Simulation summary

elemental silicon, substitutional gold next to substitutional antimony, charge 0, spin 1, about C3v symmetry | r²SCAN on HSE06 geometries (remark: the ground state is unsure) | spin population summed over all Au atoms 0.34 electrons | spin population summed over all Sb atoms 0.01 electrons | spin population summed over all Si atoms 1.65 electrons